formula  space group  theory  volume [A^3/atom]
B2 Cr3 V1  No. 42  r²SCAN  9.5